Compound  Space group  Method  Result
Ti10VSb5  I422  r2SCAN  DOS at the Fermi level 0.80 per eV per atom
TiCrMn2  Fm-3m  r2SCAN  Ti 3d PDOS at EF (states/eV/Ti atom) 1.27; Cr 3d PDOS at EF (states/eV/Cr atom) 0.54; Mn 3d PDOS at EF (states/eV/Mn atom) 0.59